Q: What does r2SCAN give for MgSn$_3$Zn$_2$O$_6$ [P3m1, No. 156]?
A: The average electron effective mass is 0.61 m_0.

Task: estimate the PBEsol result for SrYGaO4 [I4mm].
Answer: average electron effective mass 0.56 m_0

Task: estimate the LAK result for CuGaSiO4 [C2/m].
Answer: average electron effective mass 0.97 m_0

Task: estimate the PBEsol result for cubic lead titanate (remark: doubtful).
Answer: average electron effective mass 0.65 m_0

Q: What does PBEsol give for Sc2InGaSe6 [R3] (+1% biaxial strain in the (0001) plane) (remark: doubtful: the gap is so narrow that the bands may be inverted)?
A: The average electron effective mass is 0.42 m_0.

Q: What does PBEsol give for Cd$_6$S$_5$Se [Cm, No. 8]?
A: The average electron effective mass is 0.11 m_0.

Q: What does PBEsol give for lanthanum zirconate pyrochlore (-1% strain applied along the [111] axis)?
A: The average electron effective mass is 0.97 m_0.

Task: estimate the LDA result for ordered W$_{0.5}$Mo$_{0.5}$SeTe [P$\bar{6}$m2, No. 187].
Answer: average electron effective mass 0.42 m_0

Q: What does PBEsol give for InGaSeTe [R3m]?
A: The average electron effective mass is 0.06 m_0.

Q: What does PBE give for Li2TaNbO6 [C2] (-3% biaxial strain in the (001) plane)?
A: The average electron effective mass is 1.34 m_0.

In the lab, unstrained AlAs (F-43m) shows an electron mass of 0.71 m_e (low temperature).
Task: estimate the PBE result for aluminum arsenide (AlAs) (-1.6% (110) biaxial strain) (remark: doubtful: the result may have an error that comes from the set-up or the analysis).
Answer: average electron effective mass 0.33 m_0

Q: What does RPBE give for lutetium tantalate (LuTaO$_4$) [P$\bar{4}$m2, No. 115] (remark: doubtful)?
A: The average electron effective mass is 0.73 m_0.